Calculated properties

At the LDA on r2SCAN+rVV10 geometries level, a freestanding (001)-oriented monoclinic HfO2 (P21/c) thin film with a thickness of 6 cation layers (p(2×1), clean surfaces, 2 Dy on Hf sites plus 1 O vacancy per 53 Å², dopants one cation layer below the surface) (remark: not checked against measurements; includes a lasting rearrangement of the host) shows a dopant solution energy per Dy atom, bixbyite Dy2O3 consumed and monoclinic HfO2 released of 0.356 eV per Dy and a change in the vacuum level difference across the slab relative to the undoped slab (surface closer to the dopants minus surface farther away) of 0.54 eV.
According to r2SCAN on r2SCAN+rVV10 geometries, a free-standing (101) film of 6 cation layers cut from tetragonal (P42/nmc) ZrO2 (indexed on a 3.6 × 3.6 × 5.2 Å cell, bare, doped with 2 Dy for Zr and 1 O vacancy per 45 Å² cell, dopants in the middle layers) (remark: not checked against measurements; the doped film is only metastable) has a dopant solution energy per Dy atom, bixbyite Dy2O3 consumed and monoclinic ZrO2 released of -0.140 eV per Dy and an abs. change in face-to-face E_vac offset (doped vs. undoped) of 0.04 eV.
At the PBEsol on r2SCAN+rVV10 geometries level, a freestanding (-111)-oriented monoclinic Hf0.5Zr0.5O2 (P21/c) thin film with a thickness of 6 cation layers (Hf and Zr in alternate planes, bare, doped with 2 Dy for Hf and 1 O vacancy per 44 Å² cell, dopants in the middle layers) (remark: not checked against measurements) shows a dopant solution energy per Dy atom, bixbyite Dy2O3 consumed and monoclinic HfO2 released of 0.656 eV per Dy and an abs. change in face-to-face E_vac offset (doped vs. undoped) of 0.12 eV.